Formula	Method	Adatom energy at the step bottom relative to the terrace [eV]
isolated Ag atom adsorbed at the B-type ledge of Ir(111) (triangular microfacet geometry)	PBEsol	-0.571